| Formula | Case | Method | Remark | Initial-state O 1s core-level binding energy shift relative to the O average in the defect-free film [eV] | Initial-state ΔBE(O 1s) vs. the same atom without the defect [eV] |
|---|---|---|---|---|---|
| a-InGaZnO4 at a low density of 5.24 g/cm³ | O atom (bonded to 2 Ga and 1 Zn; 2.85 Å from the defect) at an O vacancy holding one H (charge -1; as H on metal; the missing O was bonded to 2 Ga and 1 Zn; nearest metals Ga at 2.0 Å, Ga at 2.2 Å, In at 2.6 Å, Zn at 2.6 Å and Ga at 3.3 Å) | r²SCAN | not checked against measurements; a learned potential made the glass; it may ionize in a larger cell; metals trap two of the electrons, and in HSE06 such forms are almost never as stable as charge +1; without the cell's charged background, about 0.2 eV higher per unit of positive charge; with the core hole its sign may differ | -0.18 | 0.17 |